(110)-oriented orthorhombic Cu2HgGeSe2Te2 surface in No. 42, 14.9 Å film; HSE12 (remark: doubtful); CBM depth below vacuum 4.51 eV
(11-20)-oriented rhombohedral SrNiF6 surface in No. 166, 7.1 Å film; hybrid DFT (HSE06); CBM depth below vacuum 6.68 eV
monoclinic NbAs2 in No. 12, Cr dopant on a Nb site, 10% Cr; DFT (r2SCAN); cell parameter a 9.336 angstrom; lattice parameter b 3.408 angstrom; unit-cell edge length c 7.817 angstrom; mean distance between the dopant and its 11 nearest neighbours 2.833 angstrom; volume change per atom -0.940 %
trigonal TaSi2 in No. 151, Ga dopant on a Ta site, 1 in 9; DFT (r2SCAN); ΔE_sub 4.34 eV